Calculated properties

According to DFT (r2SCAN), monoclinic Ca3 P4 Zn2 [C2/m, no. 12] has a mean Bader charge (Ca) of 1.44 e, a mean Bader charge (Zn) of 0.50 e and a mean Bader charge (P) of -1.33 e.